Simulation summary

According to DFT-PBE, GaIn3As2Sb2 (P3m1) has a volume of 31.4 Å3/atom. According to DFT-PBE, LiNbTeO6 (R3) has a compression modulus of 109 GPa.